Crystal & Case & Method & Remark & Result \\
\hline
Cu on Ga's site with added H near the interface of amorphous Al2O3 on amorphous InGaZnO4 & 1.9 Å into the amorphous InGaZnO4 from interface 1 & r2SCAN & one site in one model; the glass itself may hold the carrier; includes a wider rearrangement of the stack; its depth differs with its charge; the same calculation in HSE06 missed its lab check & transition level above valence band of amorphous InGaZnO4 (+3/0) 0.10 eV \\
interstitial O near the a-SiO2/a-InGaZnO4 interface & 1.7 Å into the amorphous InGaZnO4 from interface 2, bonded to 1 O at charge +2, bonded to 1 Ga + 1 In + 1 Zn at charge -2 & HSE06 & one site in one model; the glass itself may hold the carrier; not converged with the cell's size; this method missed its lab check & transition level above valence band of amorphous InGaZnO4 (+2/+1) 0.35 eV; transition level below conduction band of amorphous InGaZnO4 (+2/+1) 2.28 eV; transition level above valence band of amorphous SiO2 (+2/+1) 1.51 eV; transition level below conduction band of amorphous SiO2 (+2/+1) 5.96 eV; transition level above valence band of amorphous InGaZnO4 (0/-2) 2.09 eV; transition level below conduction band of amorphous InGaZnO4 (0/-2) 0.54 eV \\